Simulation summary

crystal; symmetry; case; theory; remark; transport effective mass along the a axis at room temperature [m₀]; transport effective mass in the c direction at room temperature [m₀]
wurtzite CdS; P63mc; electrons; PBEsol on HSE06 bands; -; 0.19; 0.17
β-germanium nitride; P63/m, #176; hole transport; PBEsol on HSE06 bands; At their thermal speed the carriers would travel less than 0.5 nm between collisions, so transport in bands, which the calculation assumes, doesn't hold; 9.4; 1.3